1. RbNaS (rubidium sodium sulfide) in P4/nmm, no. 129, -1% [001] uniaxial strain: PET-MAD-S 1.6 (machine-learned potential) total energy per atom referenced to zero strain 0.208 meV per atom, axial stress under uniaxial loading (tensile positive) -0.244 GPa
2. Fe$_2$CoGe (iron cobalt germanide) in P4/mmm, no. 123: DFT-PBEsol (remark: without LO-TO splitting) highest phonon wavenumber at q = 0 (without LO–TO splitting) 293 cm^-1